DFT results

Crystal  Symmetry  System  Theory  Result
Ga2Nb3HS6  P-3c1, no. 165  -  DFT (r2SCAN)  calculated density 4.18 g/cm³; formation energy with respect to competing phases 96 meV atom⁻¹; cohesive energy per atom 4.69 eV per atom
PbNb2Mo4S12  Pnnm, no. 58  -  r2SCAN+rVV10  incompressibility 54 GPa
BaFe4B4  P4_2/n, no. 86  -  DFT-PBEsol  elastic shear modulus 115 GPa; modulus of elasticity 284 GPa
Mg12Zn7Al2  P3, no. 143  (0001) surface  the study of adsorption in HSE06+D4 (starting from r2SCAN's structures)  E_ads of OH (HSE06+D4) -1.59 eV; E_ads(Cl) from HSE06+D4 -1.80 eV; ΔΔE_ads(Cl − OH) with the D4-corrected HSE06 hybrid functional -0.22 eV